Calculated properties

Crystal & Space group & System & Method & Result \\
\hline
SnPb4S4Se & R-3m & - & PBEsol & lowest optical phonon at the zone centre (negative if imaginary) 30.47 cm⁻¹ \\
Al3GaN3P & Cm & - & PET-MAD-S 1.6 (machine-learned potential) & lowest optical phonon at the zone centre (negative if imaginary) 160.3 cm⁻¹ \\
Zr3N2 & R-3m & at 1.5 GPa & PBEsol & lowest optical phonon at the zone centre (negative if imaginary) 94.77 cm⁻¹ \\
Ca2Rh3Li & R-3m & - & PET-OMat-S (machine-learned potential) & lowest optical phonon at the zone centre (negative if imaginary) 73.28 cm⁻¹ \\
Pt2WS2Se4 & P3m1 & - & rVV10 & lowest optical phonon at the zone centre (negative if imaginary) 22.62 cm⁻¹ \\
LiAgAl2S4 & I-4 & - & PBEsol & lowest optical phonon at the zone centre (negative if imaginary) 64.91 cm⁻¹; mean electronic relative permittivity 5.248; long-wavelength refractive index (mean over directions) 2.291; birefringence (extraordinary less ordinary index) -0.028 \\
PdTi5 & Cmmm & - & PBEsol & lowest optical phonon at the zone centre (negative if imaginary) 72.69 cm⁻¹ \\
Hg5Mg2Se2Te5 & R3m & - & SevenNet-0 (machine-learned potential) & lowest optical phonon at the zone centre (negative if imaginary) 13.12 cm⁻¹ \\